Computed values

TiNb$_{2}$B$_{4}$ (Immm) was studied in DFT (r2SCAN), where its crystallographic density D$_{x}$ equals 6.44 g cm⁻³, its energy relative to competing phases equals 18 meV/atom, its atomisation energy per atom equals 6.97 eV atom⁻¹ and its density of states at the Fermi level equals 0.18 per eV per atom.
Ca3Al2O6 (I4/mmm) was studied in DFT (r2SCAN), where its crystallographic density D$_{x}$ equals 3.56 g cm⁻³, its energy relative to competing phases equals 42 meV/atom and its atomisation energy per atom equals 6.02 eV atom⁻¹. Experiment gives Ca3Al2O6 (Pa-3) a density of 3.04 g/cm³ (293 K).